RPBE on rescaled r2SCAN geometries (VASP) gives Ta on Al's site at the coherent twin boundary on (111) in Al3Sc (Pm-3m) (a mirror twin, relative to its site in the bulk) (remark: not checked against measurements) a site energy ΔE with a coordination shell of 8 Al and 4 Sc, 0.0 Å from the central plane of the planar defect of -0.019 eV and a site energy ΔE with a coordination shell of 8 Al and 4 Sc, 2.3 Å from the central plane of the planar defect of -0.059 eV.

r2SCAN (VASP) predicts that substitutional Mn on the Ga sublattice at an anti-phase boundary on (110) in GaAs (F-43m, no. 216) (after in-plane rigid-body translation from the ideal structure, charge state -1, relative to the same site in the bulk) (remark: not checked against measurements; the reference site may not be converged) has a site energy ΔE with a coordination shell of 1 Ga and 3 As, 0.9 Å from the central plane of the planar defect of 0.476 eV, a site energy ΔE for 4-fold As coordination, 3.0 Å from the central plane of the planar defect of -0.088 eV, a site energy ΔE for 4-fold As coordination, 5.0 Å from the central plane of the planar defect of 0.012 eV and a site energy ΔE for 4-fold As coordination, 7.0 Å from the central plane of the planar defect of -0.040 eV.

r2SCAN (VASP) gives copper replacing silver at the intrinsic stacking fault on the (111) plane in Ag (Fm-3m, no. 225) (relative to the bulk site) (remark: not checked against measurements) a segregation energy in a hexagonally stacked layer 1.2 Å from the fault centre of 0.007 eV, an E_site at d = 3.6 Å from the fault center (cubic layer) of 0.004 eV, an E_site at d = 5.9 Å from the fault center (cubic layer) of 0.001 eV and an E_site at d = 10.7 Å from the fault center (cubic layer) of 0.001 eV.